Computed values

Within a mean-field microkinetic model on r2SCAN+rVV10//rev-vdW-DF2 (worse than guessing on published processes), thermal-mode ALD of CoSi2, step 1 CoCl2, step 2 Si3H8, on the CoSi2(110) growth surface with both Co and Si in the terminating layer (doses: 10 Pa for 2 s then 100 Pa for 10 s, with 5 s purges) (remark: this model missed its lab check; growth may be false or begin too cold, as the functionals may put it too far downhill; growth from the precursor alone may be false; some by-products' volatility is assumed; self-limited growth; the amount may depend on the film's assumed reach) is found to have a net number of Co atoms deposited per unit area per cycle at 200 °C of 20 atoms/nm² and a net number of Si atoms deposited per unit area per cycle at 200 °C of 41 atoms/nm².